Computed values

At the DFT-r2SCAN level, Ba8Bi4Sc3GaO24 (space group Pm-3m) shows a magnetization M of 0.0 Bohr magnetons per atom.